Calculated properties

| Compound | Space group | Case | measured | Method | Result |
|---|---|---|---|---|---|
| VW | No. 65 | - | - | mBEEF | density of states within about 0.4 eV of the Fermi level 0.905 states/eV per atom |
| double perovskite Ba₂MgTeO₆ | - | - | - | DFT-PBEsol | longitudinal speed of sound in a polycrystal 5.963 km/s; transverse speed of sound in a polycrystal 3.502 km/s; elastic Debye temperature 487.8 K |
| MoSi2-type Au₂Al | - | uniaxial strain ∥ [110]: -0.8% | - | hybrid DFT (HSE06) | volume 16.4 Å³ per atom |
| silver indium telluride | No. 5 | - | AgInTe2 (I-42d): band gap = 1.0 eV (bulk) | DFT (r2SCAN) | calculated band gap 0.25 eV |